SG4 gives Sn2OFI (Cmme) a calculated E_g of 1.43 eV. r2SCAN predicts that YGaF6 (Fm-3m) has an average volume per atom of 16.7 Å^3/atom. r2SCAN predicts that intermetallic YNbAl4 (F-43m) (remark: without LO-TO splitting) has a highest-frequency Γ mode without LO–TO splitting of 474 cm-1. HSE06 predicts that K2LiAlH6 (Fm-3m) (+1.6% biaxial strain in the (001) plane, other dimensions held) has a calculated direct gap E_g,dir of 3.874 eV. PBEsol predicts that Si6GeCSn4 (C2) (+1.2% biaxial strain in the (001) plane) has a DOS within ~0.4 eV of E_F of 0.164 states/eV per atom, a ΔE vs. the undeformed cell of 2.338 meV per atom and a mean in-plane stress σ_∥ (positive = tensile) of 1.365 GPa. optB88-vdW gives AsSe (R-3m) a DOS within ~0.4 eV of E_F of 0.643 states/eV per atom and a maximum phonon frequency at Γ (simulation cell) of 166.1 cm-1. r2SCAN predicts that In2AlP2As (I-4m2) (at 1 GPa) has a minimum optical phonon frequency ω_min at the Γ point (imaginary modes negative) of 58.54 cm-1, an average κ_L at room temperature of 22.85 W m⁻¹ K⁻¹, a lattice thermal conductivity κ_⊥ (normal to c) at room temperature of 26.36 W m⁻¹ K⁻¹ and an orientation-averaged phonon thermal conductivity at room temperature for isotopically pure material of 22.89 W m⁻¹ K⁻¹. Measurements on unstrained In2O3 (bixbyite, Ia-3) find a band gap of 2.7 eV (indirect, from optical absorption, approximate). HSE06 predicts that the indium oxide In2O3 (Pbcn) (+1.5% uniaxial strain along [010]) has a calculated E_g of 2.41 eV. WC predicts that NaCd2GaO4 (I-42m) (remark: doubtful: it relaxed to a cell whose proportions differ from the given one's by over 8%) has an average volume per atom of 14.5 Å^3/atom. As measured, In2Te3 (β, F-43m) has a density of 5.73 g/cm³ (300 K). r2SCAN gives In2Te3 (I41md) a length of lattice vector a of 8.166 Å, a unit cell dimension c of 12.71 Å, a crystal density of 4.801 g cm⁻³ and an average distance from each atom to its closest neighbor of 2.775 Å. PBEsol gives intermetallic HfRuRhAl (F-43m) a formation energy from the elements of -0.95 eV atom⁻¹. PBEsol predicts that intermetallic Rh3Sn (P6_3/mmc) (on the lattice of Ni3Sn) has an ab-plane electron-phonon resistivity at room temperature of 20.20 μΩ-cm, a phonon-limited resistivity along the c axis at room temperature of 9.409 μΩ-cm, a λ of 0.368 and a mean free path of electrons at room temperature of 7.623 nm.